Mg2ZnCd2O5 in Cm
functional: r2SCAN
excess enthalpy over a mechanical mixture of Imm2 Mg2Zn3O5 and Imm2 Mg2Cd3O5: 4.142 meV/atom

ordered Mg0.4Zn0.4Cd0.2O in Imm2, No. 44
functional: PBEsol
excess enthalpy over a mechanical mixture of Imm2 Mg2Zn3O5 and Imm2 Mg2Cd3O5: 4.702 meV/atom